Compound  Space group  Case  Theory  Remark  Result
BPSG dielectric containing three boron and two phosphorus atoms per 14 silicon atoms (represented by Si28B6P4O75)  -  reaction Si-O + H2S → Si-SH + H-O of one molecule with one Si-O bond, scission of a representative 1.61 Å bond, with 4 O around the attacked silicon and 2 Si subtending 150° at the leaving oxygen  r²SCAN on r²SCAN+rVV10 geometries  the same calculation in r2SCAN+rVV10 missed its lab check on reaction energies; the glass is a bond-switching model  ΔE_rxn (vs. free molecule + empty glass, negative = favourable) 1.70 eV
clean (110) facet of RuO2  -  ordered monolayer of the amine C6H7N (R-NH2 → RNH2*, R = phenyl), coverage 2.55 molecules nm⁻², 1 per surface cell  rev-vdW-DF2  not checked against measurements; r2SCAN+rVV10's magnetism here may be an artefact; without spin, though the layer may be magnetic  per-molecule reaction energy ΔE_r (from the uncoated surface and gaseous reactant, ΔE_r < 0 favorable) -2.30 eV; reaction energy per unit area relative to the uncoated surface and gas-phase molecules (negative = favorable) -5.9 eV/nm²
MoF5 + SiCl3 → MoF4 + SiCl3F reaction with all species adsorbed on Si-terminated Mo5Si3(110)  -  -  r²SCAN+rVV10//rev-vdW-DF2  this method puts whole depositions too far uphill  reaction energy at infinite separation of the adsorbed species 0.54 eV
a shorted capacitor of polar (Pca21) Hf0.5Zr0.5O2 (001) between N-ended TiN(111) electrodes  -  8 cation planes thick, ordered alloy, rock-salt TiN strained to fit the film, abrupt single-domain model, polarization counted from cubic fluorite, with 1/2 H added for each outermost cation at its top interface, polarized toward the top interface, planes counted from the interface that the polarization points away from  r²SCAN+rVV10  not checked against measurements; an electrode reconstructed  mean Bader charge per cation in cation plane 7 2.67 e; mean Bader charge per cation in cation plane 8 2.59 e
Zr_Ge-doped rutile-type GeO2 (P42/mnm) at 2.08% Ge-site occupancy (7.5×10^20 cm^-3)  -  periodic dopants in charge state q = 0, undoped lattice parameters from r2SCAN, w/o SOC  LAK on r²SCAN geometries  not checked against measurements  number of free carriers each dopant contributes to the host bands 0.00
a rearranged form of fluorinated α-Al2O3(1-102), with terminal F and bridging F, after adsorbing 3.3 HF per nm²  -  1.22 nm² cell  r²SCAN+rVV10  a rebuilt layer, which a real surface needn't reach; from a provisional projection  ⟨ICOHP⟩ of intact O–Al back bonds before modification (lifted surface O bearing 1 added H) -5.21 eV; average ICOHP of the intact O–Al back bonds after modification for a lifted surface O atom bonded to 1 added H -5.54 eV
amorphous Ga-Zn-O with Ga:Zn = 2:1  -  O atom (bonded to 1 Ga and 2 Zn; 2.53 Å from the defect) at an O vacancy with one H 2.5 Å away (charge -1; as H on metal; the missing O was bonded to 2 Ga and 2 Zn; the metals nearest to the vacant site are Zn at 1.6 Å, Ga at 2.1 Å, Ga at 2.2 Å, Zn at 2.4 Å and Ga at 3.6 Å)  LAK on r²SCAN geometries  such values missed their lab check; a learned potential made the glass; metals trap two of the electrons  ¹⁷O NMR quadrupolar coupling parameter C_Q 4.89 MHz
CoSi2  Fm-3m, cubic  vacancy-assisted Fe migration, replacing cobalt, with a cobalt-site vacancy as its partner  RPBE on r²SCAN geometries  not checked against measurements; an upper bound; a lower path may be missing; activation energies built on it missed their lab check  3D migration barrier 2.09 eV; peak energy of the highest impurity–vacancy exchange step, measured from the most strongly bound impurity–vacancy pair 1.78 eV
perovskite SrZrO3 with 1 Zn and 2 Ta both substituting for Zr per 8 formula units  -  most favorable arrangement found, cell and ions relaxed, space group P-1, referred to pseudo-cubic axes a ≤ b ≤ c  PBEsol  the same calculation in r2SCAN+rVV10 missed its lab check  soft TO mode frequency for E ∥ a 208 cm-1; soft-mode wavenumber along b 100 cm-1; c-axis soft-mode frequency 191 cm-1; fractional soft-mode contribution to ε_ion along a 0.11; soft-mode dielectric strength normalised to the sum over all polar phonons (E ∥ b) 0.11; fraction of the c-axis ionic permittivity due to the soft mode 0.08
4H-SiC  P63mc, hexagonal  substitutional vanadium impurity at the Si site neighboring a substitutional Ga impurity at the Si site, ground-state structure at each charge state q  HSE06  the pair may not be bound; not checked against measurements  lowest principal value of the defect elastic dipole, q = -2, Fermi energy at the valence-band maximum (expansion positive) 14.7 eV; middle eigenvalue of the elastic dipole tensor, charge state -2, E_F at the valence band maximum (positive for lattice expansion) 15.1 eV; elastic dipole tensor, max. principal value (q = -2, E_F at VBM, > 0 for expansion) 18.4 eV
(0001) face of bare rhenium  -  ordered monolayer of the amine C8H19N (R-NH2 → RNH2*, R = octyl), coverage 3.81 molecules nm⁻², 1 per surface cell  rev-vdW-DF2  this kind of calculation missed its lab check; such tilts were far too large  chain tilt with respect to the substrate normal 49 °
Si(OH)3-CF3 cluster (modelling a low-k film, as deposited or after a plasma) undergoing Si-C bond cleavage by HF in water  -  plus 3 explicit H2O, etchant conc. 1 M, proceeding associatively  ωB97M-V/SMD//B3LYP-D4  this method missed its lab check  gas-phase electronic contribution to the activation free energy at 25 °C 92.2 kJ/mol; implicit solvation contribution to the free energy barrier at 25 °C -5.0 kJ/mol; ΔZPVE term in ΔG‡ (25 °C) -8.7 kJ/mol; thermal enthalpy contribution to ΔG‡ at 25 °C -0.9 kJ/mol; −TΔS contribution to ΔG‡ at 25 °C 1.2 kJ/mol
amorphous In-Zn-O with In:Zn = 1:3  -  hydroxyl's O at an O vacancy holding two H (charge +2)  r²SCAN ΔSCF  a learned potential made the glass; without the cell's charged background, about 0.2 eV higher per unit of positive charge  mean O 1s core-level binding-energy shift over 7 sites (relative to the O mean in the defect-free film) 1.72 eV; E_b(O 1s, lowest of 7 sites) − E_b(O 1s, defect-free film mean) 1.31 eV; maximum ΔE_B(O 1s) over 7 sites, referenced to the mean for O in the defect-free film 2.14 eV
oxygen vacancy with incorporated hydrogen near the interface of amorphous SiO2 on amorphous InGaZnO4, model 2  -  6.6 Å into the a-InGaZnO4 from interface 1  HISS  one site in one model; the defect moves or rebonds away from this site; a lower structure may be missing; the passivant doesn't stay bonded at the defect; its depth differs with its charge; not checked against measurements  binding energy E_b referenced to an isolated H atom, positive for a bound state, with the defect charge unchanged at +2 -0.17 eV
a free-standing (010) film of 6 cation layers cut from non-polar orthorhombic (Pbcn) ZrO2  -  indexed on a 5.0 × 5.6 × 5.2 Å cell, with 2 H2O taken up on each face per 26 Å² cell  HSE06 on r²SCAN+rVV10 geometries  the same calculation in r2SCAN+rVV10 missed its lab check; the Pbcn crystal isn't quite a minimum; the bare film is only metastable; it may have no barrier to the lower form; only metastable  total-energy change on adsorption per H2O added to the pristine slab (negative if stabilizing) -1.969 eV
amorphous SiO2 with a surface F coverage of 4.1 nm⁻²  -  etch step (*O)SiF3 + FNO(g) → *ONO + SiF4(g) (FNO breaking the last Si-O back bond; once the site has reacted with 2 HF), initial coordination shell of the reacting Si: 3 F at 1.56, 1.57 and 1.57 Å plus 1 O at 1.60 Å, scissile bond 1.60 Å, supercell area 1.45 nm²  r²SCAN+rVV10  not checked against measurements; a better way to the gas may need less; one patch of a glass that a learned potential made; one site of one small amorphous model; the surface is metastable, as it has a lower form  desorption energy of the gas-phase product 0.23 eV
tetragonal (P42/nmc) HfO2 with Nd on 6.25% of the cation sites and compensating vacancies on 1.56% of the O sites  -  clamped to the polar phase's (111) plane at 0% biaxial strain, in its own lowest orientation, one quasi-random Hf30Nd2O63 cell  HSE06 on r²SCAN+rVV10 geometries  not checked against measurements; the tetragonal cell is distorted, and is tetragonal only on average; 4f levels left out  highest occupied level relative to that of the polar Pca2_1 film, aligned at the anions -0.03 eV; CBM position referenced to the CBM of the polar Pca21 film, using anion alignment 0.91 eV
zircon-type HfSiO4  -  substitutional F impurity at the O site neighboring a substitutional Al impurity at the Si site (FO–AlSi), Cs-symmetric defect, net charge 0  HSE06 at r²SCAN's lattice  -  average distance between the defect Al atom and 3 neighboring O atoms 1.701 angstrom; F–Al bond length at the defect 1.762 angstrom
Ta4N5  I4/m  Ca migration by the interstitial mechanism  RPBE on r²SCAN geometries  not checked against measurements  3D migration barrier 4.87 eV; solution energy at the highest saddle point, relative to bulk Ca 5.60 eV
NiAl  Pm-3m  Ir migration by the vacancy mechanism, on Ni's site, paired with a vacancy of Ni, rich limits set by the pure elements or spontaneous vacancies, ignoring other compounds  PBEsol on r²SCAN geometries  the same calculation in r2SCAN missed its lab check; diffusion in real samples may be far faster  diffusion activation energy at the equilibrium vacancy concentration under Ni-rich conditions 4.42 eV; diffusion activation energy at the equilibrium vacancy concentration under Al-rich conditions 3.30 eV
reaction Cu(hfac)2* → Cu(CF3C(O)CC(CF3)O)(hfac)* + H* on Al-terminated θ-CuAl2(001) precovered with 10.9 H per nm²  -  1.83 nm² cell, hfac: hexafluoroacetylacetonate  rev-vdW-DF2  the barrier may be too high, as the path starts above the reactants' lowest state; the surface itself rearranges; the layer rearranges into a higher form than its reference, and a lower one may exist; a lower path, on which other bonds change too, may exist; further bonds break past the saddle  transition-state C–H bond length for the bond being broken 1.78 angstrom; magnitude of the TS imaginary frequency with the slab atoms held fixed 920 cm-1; transition-state net Bader charge of the adsorbate -5.05 e; zero-point energy correction to the forward activation energy -0.26 eV
one W atom adsorbed on the Cu(110) slab with an applied equibiaxial tensile strain of 3%  -  -  r²SCAN+rVV10  this method missed its lab check on metal adatoms; the adatom is metastable, as it's lower once it enters or rearranges the surface; functionals disagree on its spin  E_ad, free-atom reference (negative for exothermic adsorption) -4.124 eV
hydroxylated β-Ga2O3(010) surface (5.8 terminal OH nm⁻², 5.8 bridging OH nm⁻²)  -  reaction O-InCl2* + H2O → O-InCl(OH)* + HCl (co-reactant's ligand exchange; following O-H* + InCl3 → O-InCl2* + HCl; the grafted In is bonded to one O and two OH of the surface), slab model with a 1.37 nm² lateral cell  transition-state theory on HSE06-D3(BJ)//r²SCAN+rVV10  r2SCAN+rVV10 missed its lab check on barriers; the barrier may be largely the molecule's release from another site; the products lie above the transition state  lg(r/s⁻¹) per free surface site, gas → TS, 1 Torr, 100 °C -3.3; lg(r/s⁻¹) per free surface site, gas → TS, 1 Torr, 200 °C -2.3; lg(r/s⁻¹) per free surface site, gas → TS, 1 Torr, 300 °C -1.6; lg(r/s⁻¹) per free surface site, gas → TS, 1 Torr, 400 °C -1.1; log10 k (s⁻¹) for barrier crossing from the adsorbed state, 100 °C -1.6; log10 k (s⁻¹) for barrier crossing from the adsorbed state, 200 °C 1.4
wurtzite AlN  -  substitutional Os impurity at the Al site (OsAl), spin magnetic moments of 0 and 1 μB in charge states +1 and 0, respectively  DD-r²SCAN  -  trap level E_t − E_v (+/0) 3.62 eV; trap depth E_c − E_t (+/0) 3.03 eV